Compound; System; Theory; Remark; Shortest bond length Ga-N [Å]; Longest bond length Ga-N [Å]; Bond length Ga-N (to the adsorbate) [Å]
bare GaN (101̄0) substrate; "surface Ga atom (bonded to 3 N, and to N of the adsorbate; 0.1 Å above the adsorbate-free surface's top heavy atom) beside the adsorbed product of the step SiMe3(NMe2) → SiMe3* + NMe2*, surface coverage 1.01 nm⁻²"; r2SCAN+rVV10; the product may have lower forms; 1.95; 2.02; 1.87